Computed values

Calculations on RuF5(ads) on RuAl(100) (Al-term., 5.6 CH3/nm² preadsorbed) (A = 1.07 nm²) with rev-vdW-DF2 (remark: this method missed its lab check on clean surfaces; the layer rearranges into a higher form than its reference, and a lower one may exist) yield an adsorption energy (negative if bound) of -7.36 eV.
With rev-vdW-DF2, we obtain for IrF3_ads on iridium (100) (remark: this method missed its lab check) an adsorption energy (negative if bound) of -4.53 eV and a formation energy (against Ir(s), HF(g) and H2(g)) of 1.02 eV.
Calculations on AlH3(N(CH3)3) on NiAl(100), Al termination with r2SCAN+rVV10//rev-vdW-DF2 (remark: the same calculation in rev-vdW-DF2 missed its lab check) yield an adsorption energy (negative if bound) of -3.17 eV and a formation energy (against Al(s), CH4(g), NH3(g) and H2(g)) of -0.24 eV.
With RPBE//rev-vdW-DF2, we obtain for CH3CH(CH3)OH adsorbed on Rh(111) precovered with 3.0 CH2CHCH2 per nm² (1.01 nm² cell) (remark: the same calculation in rev-vdW-DF2 missed its lab check on clean surfaces) an adsorption energy (negative if bound) of 0.40 eV.
Calculations on Al(CH3)ClI on η2-CuAl(001), Al/Cu termination, axes chosen so that b < c < a with RPBE//rev-vdW-DF2 (remark: the same calculation in rev-vdW-DF2 missed its lab check) yield an adsorption energy (negative if bound) of -1.27 eV and a formation energy (against Al(s), CH4(g), HCl(g), HI(g) and H2(g)) of -2.59 eV.
Calculations on PH3 adsorbed on graphite(0001) (coverage 0.77 per nm², intact) with r2SCAN+rVV10 (remark: not checked against measurements) yield an adsorption energy (negative if bound) of -0.20 eV.
Calculations on SiH3CH3 adsorbed on Ni/Si-terminated NiSi(111) precovered with 8.6 CO per nm² (1.16 nm² cell) with RPBE//rev-vdW-DF2 (remark: the same calculation in rev-vdW-DF2 missed its lab check on clean surfaces; the surface itself rearranges) yield an adsorption energy (negative if bound) of 0.31 eV and a change in adsorption energy from the clean surface (positive if weaker) of 0.16 eV.
With r2SCAN+rVV10, we obtain for CF4/In0.5Ga0.5As(110), clean surface (adsorbed as the whole molecule, 0.69 per square nanometre) (remark: this method missed its lab check; the alloy is an ordered stand-in) an adsorption energy (negative if bound) of -0.24 eV.
With r2SCAN+rVV10, we obtain for SiMe3Cl adsorbed on bare zinc-blende ZnS(110) (adsorbed as the whole molecule, 0.82 per square nanometre) (remark: this method missed its lab check) an adsorption energy (negative if bound) of -0.69 eV.
With rev-vdW-DF2//r2SCAN+rVV10, we obtain for NO on hydroxylated β-Ga2O3(010) with 5.8 μ1-OH and 5.8 bridging OH per nm² (adsorbed as the whole molecule, 0.73 per square nanometre) (remark: not checked against measurements) an adsorption energy (negative if bound) of -0.28 eV.
Calculations on Ru(C2H5)Cp(CO)2 adsorbed on Ru(10-15) precovered with 8.9 O per nm² (1.69 nm² cell) with optB88-vdW//rev-vdW-DF2 (remark: the same calculation in rev-vdW-DF2 missed its lab check on clean surfaces; the layer rearranges into a higher form than its reference, and a lower one may exist; the layer has a lower arrangement that the search missed; the search may have missed a lower arrangement of the layer) yield an adsorption energy (negative if bound) of -2.06 eV.
Calculations on Si2H6 adsorbed on Si-terminated CoSi2(111) precovered with 4.0 (Cp) per nm² (1.49 nm² cell) with r2SCAN+rVV10//rev-vdW-DF2 (remark: the same calculation in rev-vdW-DF2 missed its lab check on clean surfaces; the layer has a lower arrangement that the search missed) yield an adsorption energy (negative if bound) of -0.41 eV.
Calculations on CF2 on OH/H-terminated GaN(10-10), one OH per top Ga and one H per top N (adsorbed as the whole molecule, 1.01 per square nanometre) with ωB97M-V//r2SCAN+rVV10 (remark: not checked against measurements; at best metastable, as a reacted form is lower in r2SCAN+rVV10; a bond of the surface opens) yield an adsorption energy (negative if bound) of -0.87 eV.
With HSE06-D3//r2SCAN+rVV10, we obtain for SiMe3(NMe2) adsorbed on bare 4H-SiC(11-20) (coverage 0.93 per nm², intact) (remark: the same calculation in r2SCAN+rVV10 missed its lab check; at best metastable, as a reacted form is lower in r2SCAN+rVV10) an adsorption energy (negative if bound) of -2.04 eV.
Calculations on atomic Cl adsorbed on Si-terminated Mo3Si(110) precovered with 8.9 Cl per nm² (A = 1.35 nm²) with r2SCAN+rVV10//rev-vdW-DF2 (remark: the same calculation in rev-vdW-DF2 missed its lab check on clean surfaces; the layer rearranges into a higher form than its reference, and a lower one may exist) yield an adsorption energy (negative if bound) of -2.18 eV and a change in adsorption energy from the clean surface (positive if weaker) of 1.17 eV.
With RPBE//rev-vdW-DF2, we obtain for SiI3OCH3 adsorbed on Si-terminated NbSi2(10-12) precovered with 11.7 O per nm² (A = 1.53 nm²) (remark: the same calculation in rev-vdW-DF2 missed its lab check on clean surfaces; the surface itself rearranges; the layer has a lower arrangement that the search missed; may include a further rebuilding of the surface) an adsorption energy (negative if bound) of 0.34 eV.